| formula | symmetry | case | theory | remark | largest local moment μ_max in the unrelaxed, widely separated halves [Bohr magnetons] |
|---|---|---|---|---|---|
| NbC | Fm-3m, cubic | cleavage along the (110) plane, interlayer spacing 1.58 Å at the cut, mixed Nb/C termination on both faces | r2SCAN | r2SCAN probably overstates the clean faces' magnetism | 0.15 |